Simulation summary

SrBi5O9 in P1 by r²SCAN+rVV10 → nearest neighbours (Bi–O) 2.04 Å, nearest neighbours (Sr–O) 2.47 Å
BaLaS2 in R-3m by r²SCAN+rVV10 → nearest neighbours (La–S) 2.95 Å, nearest neighbours (Ba–S) 3.15 Å
Sn₂Pd₂TiHf in Pm by r2SCAN meta-GGA → nearest neighbours (Pd–Sn) 2.66 Å, nearest neighbours (Ti–Pd) 2.67 Å, nearest neighbours (Hf–Pd) 2.71 Å
ZnCa₂Sb₂ in P2₁/c by r²SCAN+rVV10 → nearest neighbours (Zn–Sb) 2.63 Å, nearest neighbours (Ca–Sb) 3.11 Å
Sc4C2BiP in P-6m2 by r2SCAN meta-GGA → nearest neighbours (Sc–C) 2.26 Å, nearest neighbours (Sc–P) 2.67 Å, nearest neighbours (Sc–Bi) 3.25 Å
MnLi₅O₄ in P1̄ by r²SCAN+U → nearest neighbours (Li–O) 1.88 Å, nearest neighbours (Mn–O) 1.94 Å
USrTl₂Br₈ in P1̄ by r²SCAN+U → nearest neighbours (U–Br) 2.74 Å, nearest neighbours (Sr–Br) 2.97 Å, nearest neighbours (Tl–Br) 3.11 Å
GaNi₂La₂ in P4/mbm by r2SCAN meta-GGA → nearest neighbours (Ni–Ni) 2.46 Å, nearest neighbours (La–Ni) 2.83 Å, nearest neighbours (Ni–Ga) 2.95 Å
Rh₃Sc₂Si in R3̄m by r2SCAN meta-GGA → nearest neighbours (Rh–Si) 2.43 Å, nearest neighbours (Sc–Rh) 2.76 Å
NiCaGe₃ in Cmmm by r2SCAN meta-GGA → nearest neighbours (Ni–Ge) 2.33 Å, nearest neighbours (Ca–Ge) 3.09 Å
V₃LiCl₈ in R3̄m by r²SCAN+U+rVV10 → nearest neighbours (V–Cl) 2.44 Å, nearest neighbours (Li–Cl) 2.52 Å
MnLi₂S₃ in C2/m by r2SCAN meta-GGA → nearest neighbours (Mn–S) 2.34 Å, nearest neighbours (Li–S) 2.46 Å
NbSrO₃ in Cmcm by r2SCAN meta-GGA → nearest neighbours (Nb–O) 1.98 Å, nearest neighbours (Sr–O) 2.43 Å
LiTi₃NbP₆O₂₄ in R3 by r2SCAN meta-GGA → nearest neighbours (P–O) 1.51 Å, nearest neighbours (Ti–O) 1.88 Å, nearest neighbours (Nb–O) 1.95 Å, nearest neighbours (Li–O) 2.07 Å
BiSn₄La₃ in I4/mcm by r2SCAN meta-GGA → nearest neighbours (Sn–Sn) 2.99 Å, nearest neighbours (La–Bi) 3.17 Å
AuCu₂ in Cmcm by r2SCAN meta-GGA → nearest neighbours (Cu–Cu) 2.59 Å, nearest neighbours (Cu–Au) 2.62 Å
KNaUBr6 in P-31c by r²SCAN+U → nearest neighbours (U–Br) 2.80 Å, nearest neighbours (Na–Br) 2.97 Å, nearest neighbours (K–Br) 3.30 Å
CaSrLi₄Si₂O₈ in Pbcm by r2SCAN meta-GGA → nearest neighbours (Si–O) 1.63 Å, nearest neighbours (Li–O) 1.89 Å, nearest neighbours (Ca–O) 2.35 Å, nearest neighbours (Sr–O) 2.49 Å
VAlAsO₆ in P4₂nm by r²SCAN+U → nearest neighbours (As–O) 1.83 Å, nearest neighbours (Al–O) 1.88 Å, nearest neighbours (V–O) 1.91 Å
ZrY₂CaN₄ in P2/m by r2SCAN meta-GGA → nearest neighbours (Zr–N) 2.28 Å, nearest neighbours (Y–N) 2.37 Å, nearest neighbours (Ca–N) 2.42 Å
lead scandium antimonate in C2/c by r2SCAN meta-GGA → nearest neighbours (Sb–O) 1.98 Å, nearest neighbours (Sc–O) 2.08 Å, nearest neighbours (Pb–O) 2.53 Å
PdY₈Ge₃Te₄ in R3̄m by r²SCAN+rVV10 → nearest neighbours (Y–Ge) 2.88 Å, nearest neighbours (Y–Pd) 2.90 Å, nearest neighbours (Y–Te) 3.13 Å
La3Al in Pmmn by r2SCAN meta-GGA → nearest neighbours (La–La) 3.21 Å, nearest neighbours (La–Al) 3.32 Å
Ta₂Sr₃O₈ in R3̄m by r2SCAN meta-GGA → nearest neighbours (Ta–O) 1.83 Å, nearest neighbours (Sr–O) 2.38 Å
YAlSi in I41md by r2SCAN meta-GGA → nearest neighbours (Al–Si) 2.38 Å, nearest neighbours (Y–Si) 3.13 Å
Ba2PdAl4Si3 in P-4m2 by r2SCAN meta-GGA → nearest neighbours (Al–Si) 2.56 Å, nearest neighbours (Pd–Al) 2.56 Å, nearest neighbours (Ba–Si) 3.45 Å
AlFeSr₂O₆ in Fm3̄m by r²SCAN+U → nearest neighbours (Fe–O) 1.87 Å, nearest neighbours (Al–O) 1.91 Å, nearest neighbours (Sr–O) 2.67 Å
YLi₃S₃ in R3̄ by r2SCAN meta-GGA → nearest neighbours (Li–S) 2.42 Å, nearest neighbours (Y–S) 2.73 Å
Al₂Au₂Zr in P4/nmm by r2SCAN meta-GGA → nearest neighbours (Au–Al) 2.39 Å, nearest neighbours (Zr–Al) 3.12 Å
Ca2Ni4Ge3As in P4mm by r2SCAN meta-GGA → nearest neighbours (Ni–Ge) 2.33 Å, nearest neighbours (Ni–As) 2.34 Å, nearest neighbours (Ca–As) 3.14 Å, nearest neighbours (Ca–Ge) 3.14 Å
IrNaCl₆ in C2/c by r²SCAN+rVV10 → nearest neighbours (Ir–Cl) 2.27 Å, nearest neighbours (Na–Cl) 2.83 Å
SnBeNa₂Cl₆ in R3 by r²SCAN+rVV10 → nearest neighbours (Be–Cl) 1.93 Å, nearest neighbours (Sn–Cl) 2.54 Å, nearest neighbours (Na–Cl) 2.75 Å